DFT results

formula & theory & remark & result \\
\hline
In$_{0.1875}$Al$_{0.125}$Ga$_{0.6875}$As/Al$_{0.8125}$Ga$_{0.1875}$As$_{0.8125}$P$_{0.1875}$ heterojunction on GaAs(001) & HSE06 with spin–orbit coupling & - & conduction band offset (second layer relative to the first layer) 0.170 eV; valence band offset (first layer relative to the second layer) 0.547 eV; calculated energy gap of the first layer 1.23 eV; calculated energy gap of the second layer 1.95 eV \\
Ge$_{0.28125}$Si$_{0.71875}$/Sn$_{0.03125}$Si$_{0.96875}$ heterojunction on Si$_{0.75}$Ge$_{0.25}$(001) & HSE06 with spin–orbit coupling & - & conduction band offset (second layer relative to the first layer) -0.160 eV; valence band offset (first layer relative to the second layer) 0.126 eV; calculated energy gap of the first layer 1.02 eV; calculated energy gap of the second layer 0.982 eV \\
Ga$_{0.0625}$Al$_{0.9375}$P/Ga$_{0.8125}$Al$_{0.1875}$P heterojunction on GaP(110) & HSE06 with spin–orbit coupling & - & conduction band offset (second layer relative to the first layer) 0.477 eV; valence band offset (first layer relative to the second layer) -0.432 eV; calculated energy gap of the first layer 2.19 eV; calculated energy gap of the second layer 2.24 eV \\
Ge/Si0.03125Ge0.96875 on Si0.5Ge0.5(110) & HSE06 with spin–orbit coupling & - & conduction band offset (second layer relative to the first layer) 0.0161 eV; valence band offset (first layer relative to the second layer) 0.0329 eV; calculated energy gap of the first layer 0.548 eV; calculated energy gap of the second layer 0.597 eV \\
In$_{0.0625}$Al$_{0.875}$Ga$_{0.0625}$Sb/Ga$_{0.9375}$Al$_{0.0625}$Sb heterojunction on GaSb(001) & HSE06 with spin–orbit coupling & - & conduction band offset (second layer relative to the first layer) -0.395 eV; valence band offset (first layer relative to the second layer) -0.337 eV; calculated energy gap of the first layer 1.37 eV; calculated energy gap of the second layer 0.640 eV \\
Ge$_{0.9375}$Si$_{0.0625}$/Si$_{0.4375}$Ge$_{0.5}$Sn$_{0.0625}$ heterojunction on Si$_{0.21875}$Ge$_{0.78125}$(001) & HSE06 with spin–orbit coupling & - & conduction band offset (second layer relative to the first layer) -0.142 eV; valence band offset (first layer relative to the second layer) 0.235 eV; calculated energy gap of the first layer 0.778 eV; calculated energy gap of the second layer 0.871 eV \\
In$_{0.9375}$Ga$_{0.0625}$As$_{0.5}$P$_{0.5}$/In$_{0.75}$Ga$_{0.25}$As$_{0.5}$P$_{0.5}$ heterojunction on InP(001) & HSE06 with spin–orbit coupling & - & conduction band offset (second layer relative to the first layer) 0.0526 eV; valence band offset (first layer relative to the second layer) 0.0536 eV; calculated energy gap of the first layer 0.854 eV; calculated energy gap of the second layer 0.960 eV \\
Ga$_{0.3125}$In$_{0.6875}$Sb/InSb heterojunction on In$_{0.625}$Al$_{0.375}$Sb(001) & HSE06 with spin–orbit coupling & - & conduction band offset (second layer relative to the first layer) 0.0802 eV; valence band offset (first layer relative to the second layer) -0.0700 eV; calculated energy gap of the first layer 0.101 eV; calculated energy gap of the second layer 0.111 eV \\
Ga$_{0.9375}$In$_{0.0625}$Sb/Ga$_{0.9375}$Al$_{0.0625}$Sb heterojunction on GaSb(001) & HSE06 with spin–orbit coupling & - & conduction band offset (second layer relative to the first layer) 0.0892 eV; valence band offset (first layer relative to the second layer) 0.0514 eV; calculated energy gap of the first layer 0.499 eV; calculated energy gap of the second layer 0.640 eV \\
In0.1875Ga0.8125N/In0.125Al0.625Ga0.25N on GaN(10−10) & HSE06 with spin–orbit coupling & - & conduction band offset (second layer relative to the first layer) 0.776 eV; calculated energy gap of the first layer 2.48 eV; calculated energy gap of the second layer 3.74 eV \\
GaSb$_{0.75}$As$_{0.25}$/In$_{0.1875}$Al$_{0.0625}$Ga$_{0.75}$As$_{0.5}$Sb$_{0.5}$ heterojunction on GaSb(001) & HSE06 with spin–orbit coupling & - & conduction band offset (second layer relative to the first layer) -0.128 eV; valence band offset (first layer relative to the second layer) 0.154 eV; calculated energy gap of the first layer 0.325 eV; calculated energy gap of the second layer 0.351 eV \\
Ga$_{0.125}$Al$_{0.875}$Sb/Al$_{0.125}$In$_{0.875}$As heterojunction on GaSb(001) & HSE06 with spin–orbit coupling & - & conduction band offset (second layer relative to the first layer) -1.22 eV; valence band offset (first layer relative to the second layer) 0.270 eV; calculated energy gap of the first layer 1.39 eV; calculated energy gap of the second layer 0.448 eV \\
Si0.5Ge0.40625Sn0.09375/Si0.5Ge0.5 on Si0.5Ge0.40625Sn0.09375(110) & HSE06 with spin–orbit coupling & - & conduction band offset (second layer relative to the first layer) 0.00605 eV; valence band offset (first layer relative to the second layer) 0.0718 eV; calculated energy gap of the first layer 0.851 eV; calculated energy gap of the second layer 0.928 eV \\
GaAs/Al0.75Ga0.25As0.8125P0.1875 on GaAs(001) & HSE06 with spin–orbit coupling & - & conduction band offset (second layer relative to the first layer) 0.130 eV; valence band offset (first layer relative to the second layer) 0.506 eV; calculated energy gap of the first layer 1.30 eV; calculated energy gap of the second layer 1.94 eV \\
GaSb/Hg$_{0.0625}$Zn$_{0.9375}$Se$_{0.125}$Te$_{0.875}$ heterojunction on GaSb(110) & HSE06 with spin–orbit coupling & this method failed a lab check: barrier for electrons & conduction band offset (second layer relative to the first layer) 0.276 eV \\
In$_{0.3125}$Ga$_{0.6875}$As$_{0.25}$Sb$_{0.75}$/Al$_{0.6875}$Ga$_{0.3125}$As$_{0.3125}$Sb$_{0.6875}$ heterojunction on GaSb(001) & HSE06 with spin–orbit coupling & - & conduction band offset (second layer relative to the first layer) 0.645 eV; valence band offset (first layer relative to the second layer) 0.290 eV; calculated energy gap of the first layer 0.313 eV; calculated energy gap of the second layer 1.25 eV \\
Ga$_{0.6875}$In$_{0.3125}$As/In$_{0.1875}$Al$_{0.8125}$As$_{0.625}$Sb$_{0.375}$ heterojunction on InP(001) & HSE06 with spin–orbit coupling & - & conduction band offset (second layer relative to the first layer) 0.947 eV; valence band offset (first layer relative to the second layer) 0.0503 eV; calculated energy gap of the first layer 0.589 eV; calculated energy gap of the second layer 1.59 eV \\
ZnS0.8125Te0.1875/ZnSe on ZnSe(110) & HSE06 with spin–orbit coupling & - & conduction band offset (second layer relative to the first layer) 0.0538 eV; valence band offset (first layer relative to the second layer) 0.160 eV; calculated energy gap of the first layer 2.11 eV; calculated energy gap of the second layer 2.32 eV \\
Al0.6875Ga0.3125As0.875P0.125/AlP0.3125As0.6875 heterojunction on AlP0.3125As0.6875(001) & HSE06 with spin–orbit coupling & - & conduction band offset (second layer relative to the first layer) -0.206 eV; valence band offset (first layer relative to the second layer) 0.292 eV; calculated energy gap of the first layer 1.92 eV; calculated energy gap of the second layer 2.01 eV \\
Ga$_{0.5}$In$_{0.5}$As/GaSb$_{0.8125}$As$_{0.1875}$ heterojunction on InP(001) & HSE06 with spin–orbit coupling & - & conduction band offset (second layer relative to the first layer) 0.642 eV; valence band offset (first layer relative to the second layer) -0.664 eV; calculated energy gap of the first layer 0.652 eV; calculated energy gap of the second layer 0.630 eV \\
Ge$_{0.625}$Si$_{0.375}$/Ge heterojunction on Ge(001) & HSE06 with spin–orbit coupling & - & conduction band offset (second layer relative to the first layer) 0.216 eV; valence band offset (first layer relative to the second layer) -0.220 eV; calculated energy gap of the first layer 0.719 eV; calculated energy gap of the second layer 0.716 eV \\
Ga0.3125In0.6875As/Mg0.9375Cd0.0625Se heterojunction on Mg0.9375Cd0.0625Se(110) & HSE06 with spin–orbit coupling & this method failed a lab check: barrier for electrons & conduction band offset (second layer relative to the first layer) 1.07 eV \\
In$_{0.5}$Ga$_{0.5}$As$_{0.75}$P$_{0.25}$/Ga$_{0.125}$In$_{0.875}$P heterojunction on InP(110) & HSE06 with spin–orbit coupling & - & conduction band offset (second layer relative to the first layer) 0.183 eV; valence band offset (first layer relative to the second layer) 0.351 eV; calculated energy gap of the first layer 0.780 eV; calculated energy gap of the second layer 1.31 eV \\
CdS0.75Se0.25/CdS on CdS(001) & HSE06 with spin–orbit coupling & - & conduction band offset (second layer relative to the first layer) 0.0412 eV; valence band offset (first layer relative to the second layer) 0.227 eV; calculated energy gap of the first layer 1.84 eV; calculated energy gap of the second layer 2.11 eV \\
Cd$_{0.6875}$Zn$_{0.3125}$Se/Hg$_{0.4375}$Zn$_{0.5}$Mg$_{0.0625}$Se$_{0.8125}$Te$_{0.1875}$ heterojunction on InP(001) & HSE06 with spin–orbit coupling & - & conduction band offset (second layer relative to the first layer) -0.285 eV; valence band offset (first layer relative to the second layer) -0.391 eV; calculated energy gap of the first layer 1.56 eV; calculated energy gap of the second layer 0.881 eV \\
GaAs/In$_{0.25}$Ga$_{0.75}$As$_{0.25}$P$_{0.75}$ heterojunction on GaAs(001) & HSE06 with spin–orbit coupling & - & conduction band offset (second layer relative to the first layer) 0.183 eV; valence band offset (first layer relative to the second layer) 0.270 eV; calculated energy gap of the first layer 1.30 eV; calculated energy gap of the second layer 1.76 eV \\
In$_{0.875}$Al$_{0.125}$As$_{0.25}$P$_{0.75}$/InAs heterojunction on InAs(001) & HSE06 with spin–orbit coupling & - & conduction band offset (second layer relative to the first layer) -0.500 eV; valence band offset (first layer relative to the second layer) -0.176 eV; calculated energy gap of the first layer 0.975 eV; calculated energy gap of the second layer 0.300 eV \\
CaSnO$_3$/BaTiO$_3$ heterojunction on SrTiO$_3$(001) & a dielectric-dependent hybrid with spin–orbit coupling & this method failed a lab check: barrier for electrons & conduction band offset (second layer relative to the first layer) -0.871 eV \\
InP/In$_{0.5}$Al$_{0.25}$Ga$_{0.25}$As heterojunction on InP(001) & HSE06 with spin–orbit coupling & - & conduction band offset (second layer relative to the first layer) -0.0619 eV; valence band offset (first layer relative to the second layer) -0.309 eV; calculated energy gap of the first layer 1.38 eV; calculated energy gap of the second layer 1.01 eV \\
GaSb/InP0.5625Sb0.4375 on GaSb(001) & HSE06 with spin–orbit coupling & - & conduction band offset (second layer relative to the first layer) -0.413 eV; valence band offset (first layer relative to the second layer) 0.337 eV; calculated energy gap of the first layer 0.589 eV; calculated energy gap of the second layer 0.513 eV \\
In$_{0.5625}$Ga$_{0.4375}$As$_{0.6875}$Sb$_{0.3125}$/GaSb$_{0.8125}$As$_{0.1875}$ heterojunction on In$_{0.6875}$Ga$_{0.3125}$As(001) & HSE06 with spin–orbit coupling & - & conduction band offset (second layer relative to the first layer) 0.525 eV; valence band offset (first layer relative to the second layer) -0.239 eV; calculated energy gap of the first layer 0.307 eV; calculated energy gap of the second layer 0.593 eV \\
Ga$_{0.875}$In$_{0.125}$As/In$_{0.0625}$Al$_{0.25}$Ga$_{0.6875}$P heterojunction on GaAs(001) & HSE06 with spin–orbit coupling & - & conduction band offset (second layer relative to the first layer) 0.172 eV; valence band offset (first layer relative to the second layer) 0.509 eV; calculated energy gap of the first layer 1.09 eV; calculated energy gap of the second layer 1.77 eV \\